First-principles data

Br6Na3Y (P2_1/c), H interstitial (H_i) by the study of a defect (r2SCAN+rVV10, against HSE06's band edges) -> ΔH_f of the defect at E_F = E_VBM + E_g/2 in its most favorable growth limit 2.16 eV
MnNi2Se3 (P2_1/m) by r2SCAN+rVV10 -> ΔH_f -0.44 eV per atom
double perovskite Ca3O6W by hybrid DFT (HSE06) -> net magnetization 0.00 Bohr magnetons per atom
Co6FeMn (Amm2) by DFT (r2SCAN) -> maximum local magnetic moment 3.37 μ_B, volume magnetization μ_0M 2.27 T, absolute value of the spin polarization at E_F 59 %, energy of the lowest non-ferromagnetic order relative to the ferromagnetic state 140 meV per magnetic atom
Pb3Se4Tl(201) surface (Cmmm) by r2SCAN+rVV10 -> γ_surf 0.36 J m-2
CuGa3Hf2(111) surface (Cm), slab: large by RPBE -> E_ad of H using RPBE -0.42 eV, E_ad of N using RPBE -1.24 eV, ΔE_H* − ΔE_N* (RPBE) 0.82 eV
Hf10In3Sb3 (P-62m) by r2SCAN+rVV10 -> elongation of the crystal's equilibrium form 1, particle flatness (Wulff model) 1.03, area fraction of the dominant facet family in the Wulff shape 27 %, Wulff-shape surface energy Σγ_hkl A_hkl/ΣA_hkl 1.80 J m-2, E_f of a 5 nm nanoparticle -0.128 eV per atom, ECS sphericity 0.97
TlSmW2O8 (C2/m) by DFT (r2SCAN) -> ΔH_f -2.58 eV per atom